Compound; Symmetry; Case; Theory; Remark; Result
clean m-ZrO₂(1̄11); -; "surface Zr atom (bonded to 6 O, and to P of the adsorbate; 1.1 Å below the adsorbate-free surface's top heavy atom) beside intact adsorbed PH3, adsorbate coverage of 0.75 per nm²"; PBEsol ΔSCF on r2SCAN+rVV10 geometries; "its lab check passed, but had no case like this; its calibration, in a metal, may not carry over; less sure for a transition metal in a compound"; core-level Zr 3d5/2 binding energy (from the vacuum level of the adsorbate-free surface, calibrated to one measured line) 186.53 eV
amorphous SiO₂ with a surface OH density of 4.1 nm⁻²; -; band of the O-H stretch of weakly hydrogen-bonded OH bonded to Hf and Si (one mode per cell) at the reacting site before the step (O)2HfCl2* + H2O → (O)2HfCl(OH)* + HCl (earlier: HfCl4 binds at O-H and loses Cl as HCl, then the grafted group loses Cl as HCl to another O-H), cell area 1.5 nm²; PBEsol; "not checked against measurements; one small patch, and a learned potential made the glass; rough, from few k-points"; infrared intensity (per cell, summed over both in-plane directions) 240 km/mol
zinc-blende GaP; F-43m; Tc on Ga's site, charge -1, spin 1/2, about C3v symmetry, nucleus: P with 4 Ga at 2.35 to 2.37 Å, 6.02 Å from the atom with the most spin, mean of 3 alike; HSE06; the isotropic part lacks core polarization; "principal ³¹P hyperfine value (smallest in size) 69.7 MHz; principal ³¹P hyperfine value (middle in size) 70.5 MHz; principal ³¹P hyperfine value (largest in size) 85.7 MHz"
Mo(CH₂CHCHCH₂)₃* dissociation into Mo(CH₂CHCHCH₂)₂* and CH₂CHCHCH₂* on O-precovered Mo(110) (11.4 O/nm²); -; surface cell area 1.75 nm²; RPBE//rev-vdW-DF2; "the layer has a lower arrangement that the search missed; the barrier may be far too high, as the path may not begin at the reactant's lowest pose; the layer rearranges into a higher form than its reference, and a lower one may exist; any barrier to entering the layer is left out; only an estimate, as no saddle converged"; energy of the transition state relative to the gas-phase reactant 1.87 eV
MgZnO2 (Pmc21) with Hf on 3.12% of the Mg sites (6.6×10²⁰ cm⁻³); -; ordered alloy, periodic array of neutral dopants, at the undoped r2SCAN lattice, no spin-orbit coupling; TASK on r2SCAN geometries; the same calculation in HSE06 missed its lab check; "optical effective mass along a (undoped host with as many electrons in rigid bands) 0.502 m_e; optical effective mass along b (undoped host with as many electrons in rigid bands) 0.531 m_e; optical effective mass along c (undoped host with as many electrons in rigid bands) 0.513 m_e"
TiSi; Pnma; Y migration by the vacancy mechanism, on Ti's site, paired with a vacancy of Ti, axes b < c < a; PBEsol on r2SCAN geometries; "not checked against measurements; activation energies built on it missed their lab check"; "migration barrier (along [010]) 3.35 eV; upper bound on the migration barrier (in all three dimensions) 3.85 eV; top of the highest hop in which the guest moves (above the lowest guest-vacancy pair) 2.95 eV"
magnesium diffusion in the Cu lattice; -; -; rev-vdW-DF2; the same calculation in r2SCAN missed its lab check; activation energy including any defect formation 1.68 eV
the reaction Mo((CH3)3CN)2(N(CH3)2)2* → Mo((CH3)3CN)2(N(CH3)2)* + N(CH3)2* on Si-terminated tetragonal MoSi2(112) precovered with 4.8 CH3 per nm²; -; 1.65 nm² cell; rev-vdW-DF2; "this method missed its lab check on clean surfaces' barriers; the surface itself rearranges; the layer rearranges into a higher form than its reference, and a lower one may exist"; "activation barrier from the adsorbed reactant 1.82 eV; energy of the transition state relative to the gas-phase reactant 1.24 eV"
antipolar o-phase (Pbca) of HfO₂ in which N replaces 3.12% of the host anions and charge-balancing vacancies take up 1.56% of the O sublattice; -; in-plane lattice fixed to that of the (111)-oriented polar phase under -2% biaxial strain, own lowest-energy orientation, Hf₃₂O₆₁N₂ supercell; HSE06 on r2SCAN+rVV10 geometries; not checked against measurements; energy relative to the polar Pca21 film -11.1 meV per formula unit
Al(MeCp) adsorbed on Al-terminated D023-ZrAl3(110); -; -; r2SCAN+rVV10//rev-vdW-DF2; the same calculation in rev-vdW-DF2 missed its lab check; "adsorption energy (negative if bound) -2.24 eV; formation energy (against Al(s), CH4(g) and H2(g)) 6.09 eV"
unsupported (100) nanosheet comprising 6 cationic layers of orthorhombic Pca21-Hf₀.₅Zr₀.₅O₂; -; polarization along the c axis, alternating Hf/Zr layers, coverage of 2 H₂O per 26 Å² on each surface; HSE06 on r2SCAN+rVV10 geometries; "not checked against measurements; sensitive to the arrangement of H; the k-mesh can miss a band edge"; electron affinity (polarization's negative face) 1.55 eV
InP; F-43m; ordered alloy with C on 1 of 8 P sites, neutral In8P7C cell of symmetry F-43m, in shear on (111) along [11-2], other stresses relaxed; r²SCAN; "not checked against measurements; earlier instabilities weren't tested"; "ideal shear strength (first peak of the true stress) 4.43 GPa; engineering shear strain at the peak stress 36.8 %; change in the ideal shear strength from the pure host's -6.8 %"
Sb at an Ta site in a-Ta₅₀N₃₂O₁₈; -; site average; r²SCAN; "not checked against measurements; a learned potential made the glass"; substitution energy (against bulk Sb and bulk Ta) 3.07 eV
clean monoclinic HfO₂(1̄11); -; ordered monolayer of the phosphonic acid C7H9O3P (R-PO(OH)2 → RPO3H* + H*, R = benzyl, H* on a surface anion); r2SCAN+rVV10 on rev-vdW-DF2 geometries; "this kind of calculation missed its lab check; at one density or more, a proton has passed between the heads, so the equation gives their average form; at one density or more, protons moved, so the layer isn't quite the equation's product"; packing density with the lowest energy per molecule (out of 2.29 and 4.58) 2.29 molecules/nm²
Ge4Se3S; P-1; Rh on Ge's site, an ordered alloy, on the 2i site with 1 S + 2 Se neighbours at a mean 2.53 Å; r2SCAN+rVV10 with HSE06 band edges; "less sure for a partly filled d or f shell; a charge may not be stable"; "transition level above valence band (-2/-3) 1.16 eV; transition level below conduction band (-2/-3) 0.29 eV"
amorphous 10:1:1 indium-gallium-zinc oxide; -; "H atom (of a hydroxyl; nearest O at 0.996 and 1.51 Å; its O has Zn at 1.93 Å (which has 5 O), In at 2.08 Å (6 O)) at interstitial H (charge +1; as a hydroxyl; nearest metals In at 2.6 Å, In at 2.6 Å, Zn at 2.7 Å, In at 2.8 Å and In at 3.3 Å)"; HSE06 on r2SCAN geometries; "such values missed their lab check, which had only other elements; a learned potential made the glass"; "quadrupole coupling C_Q of ²H 0.192 MHz; field-gradient asymmetry η 0.08"